First-principles data

HSE06 run on SrAs [P-62m], S on As's site, site 4h at 1/3 2/3 0.21 (remark: further charges may be stable) finished: transition level ε(0/-) measured from the VBM = 0.20 eV, transition level ε(0/-) measured down from the CBM = 0.45 eV
r2SCAN run on silver metasilicate (Ag₂SiO₃) [#19], hole trapped by its own lattice distortion finished: self-trapping energy = 0.23 eV, trap level above the valence band edge = 0.74 eV, lattice distortion energy = 0.51 eV, activation energy for hopping = 0.11 eV
DD-RSH-CAM run on Ge(SO3)2 [P21/c], O vacancy, site 4e at 0.28 0.17 0.97 finished: transition level ε(2+/+) measured from the VBM = 2.03 eV, transition level ε(2+/+) measured down from the CBM = 5.24 eV, transition level ε(+/0) measured from the VBM = 3.80 eV, transition level ε(+/0) measured down from the CBM = 3.47 eV, transition level ε(0/-) measured from the VBM = 5.53 eV, transition level ε(0/-) measured down from the CBM = 1.75 eV
HSE06 run on rutile magnesium difluoride (1 0 0) surface, F termination above Mg, from the bulk band edges finished: electron affinity (EA) = 2.12 eV
HSE06 run on ZnSi(As₀.₇₅P₀.₂₅)₂ [#122], randomly substituted solid solution finished: computed SOC-corrected band gap = 1.71 eV, computed band gap bowing parameter = 0.34 eV
r2SCAN run on Mg₃SeS₂ [#71], hole trapped by its own lattice distortion finished: self-trapping energy = 0.13 eV, trap level above the valence band edge = 1.04 eV, lattice distortion energy = 0.91 eV
PBE0 run on A-lanthanum(III) oxide, Ge_{La}–V_{O} finished: binding energy (> 0 is attractive) for Ge_{La}• + V_{O}•• → (Ge_{La}-V_{O})••• = 0.41 eV, binding energy (> 0 is attractive) for Ge_{La}′ + V_{O}•• → (Ge_{La}-V_{O})• = 1.47 eV, binding energy (> 0 is attractive) for Ge_{La}′ + V_{O}× → (Ge_{La}-V_{O})′ = 1.10 eV, binding energy (> 0 is attractive) for Ge_{La}′′′ + V_{O}× → (Ge_{La}-V_{O})′′′ = 1.50 eV
r2SCAN with HSE06 band edges run on YCuSe₂ [#12], Mg_{Cu} defect, in the growth environment that most promotes this defect finished: defect formation energy E^f for a mid-gap Fermi level = 1.15 eV